DFT results

1. CoRh₂Ga₈ (#12): r2SCAN interband contribution to ε2 at 3 eV 18, interband contribution to ε2 at 5 eV 12
2. LaTe₂S (#63): r²SCAN+rVV10 interband contribution to ε2 at 0.5 eV 13, interband contribution to ε2 at 0.75 eV 22, interband contribution to ε2 at 1 eV 7.0, interband contribution to ε2 at 1.25 eV 3.2, interband contribution to ε2 at 1.5 eV 1.9, interband contribution to ε2 at 2 eV 3.6